First-principles data

a collision-limit estimate on PBE0-D3(BJ) run on gas-phase reaction Ru(PhEt)(C4H6) → Ru(C4H6) + PhEt, C4H6: butadiene, PhEt: ethylbenzene (remark: not checked against measurements) finished: log10 of an upper bound on the high-pressure rate constant in s⁻¹ at 200 °C = -13.1, log10 of an upper bound on the high-pressure rate constant in s⁻¹ at 300 °C = -7.3, log10 of an upper bound on the high-pressure rate constant in s⁻¹ at 400 °C = -3.3
HSE06-D3(BJ)//r²SCAN+rVV10 run on hydroxylated tetragonal SrTiO3(001), SrO-ended, with 3.3 OH that bridge two Sr and 3.3 lattice OH per nm², etch step *Sr + *OH + HCl(g) + H2O(g) → *Sr-Cl + H2O(g) + H2O(g) (HCl turning OH into H2O, with H2O as the proton's relay, with its Cl going to Sr), 1.21 nm² cell (remark: not checked against measurements; the surface is metastable, as it has a lower form) finished: ΔE (separated reactants → separated products) = -1.25 eV